B3BiO3S3 in R3, temperature: 300, carriers: electrons, doping: 19 by phonons at Γ and the response to a field (r²SCAN+rVV10) => static permittivity, as AMSET was given it 9.5, polar phonon's effective energy 29 meV